DD-RSH-CAM run on alpha-Bi2Te3, P_i defect (remark: a lower state may be missing; a further charge may be stable; this method missed its lab check) finished: maximum stable charge state, q_max = 3 e, lowest value of q among the stable charge states = -1 e
r²SCAN run on amorphous In-Ga-Zn-O (In:Ga:Zn = 3:2:1), 12 O atoms (those within 4 Å of the defect) at an O vacancy holding one H (charge +1; as H on metal; the missing O was bonded to 1 Ga and 3 Zn; nearest metals Ga at 1.8 Å, Zn at 2.1 Å, Zn at 2.4 Å, Zn at 2.5 Å and In at 3.2 Å) (remark: not checked against measurements; a learned potential made the glass; without the cell's charged background, about 0.2 eV higher per unit of positive charge) finished: average initial-state O 1s BE shift vs. the same atoms in the defect-free cell = 0.09 eV